Computed values

## AuNbTiTa (P4mm)
AM05 results
electronic density of states near the Fermi level (within about 0.2 eV): 0.931 states/eV per atom
average electron speed at the Fermi level: 3.482 10⁵ m/s

## Ge5S3Te2 (C2/m)
AK13 results
directionally averaged hole effective mass (harmonic mean): 0.060 m0

## CaCoS2O8 (C2/m)
r2SCAN meta-GGA results
cell volume per atom: 12.3 Å3/atom

## InAlLi2Se4 (I-4)
HISS results
bulk elastic modulus: 39 GPa

## ZnSe (R3m)
HSE06 hybrid DFT results
calculated Eg: 2.47 eV
measured: ZnSe (phase not stated): band gap = 2.82 eV (direct, low temperature)

## ScAgPdIn (F-43m)
MACE-MPA-0 (machine-learned potential) results
remark: without LO-TO splitting
ω_max(Γ): 178 cm⁻¹

## BaKSeI (P4/mmm)
r2SCAN meta-GGA results
remark: doubtful
average electron effective mass: 0.47 m0

## Na2InGaTe4 (I-42m)
DFT-LDA results
cell volume per atom: 34.1 Å3/atom

## W3Mo (Immm), +2% biaxial strain in the (010) plane
r2SCAN meta-GGA results
largest Mo–ligand distance in the first coordination shell: 2.797 angstrom
out-of-plane strain ε⊥ for the (010) orientation: -1.628 %

## Mn2VO4 (C2/m)
r2SCAN meta-GGA results
remark: not the ground state
cell volume per atom: 12.0 Å3/atom

## Al3Ga2InSb6 (P3m1), +1% biaxial strain in the (11-20) plane
HSE06 hybrid DFT results
cell volume per atom: 30.6 Å3/atom

## GaAuSSe (I212121)
SevenNet-0 (machine-learned potential) results
remark: doubtful: it relaxed to a cell whose proportions differ from the given one's by over 8%
lowest zone-centre optic mode frequency (negative when imaginary): 31.30 cm⁻¹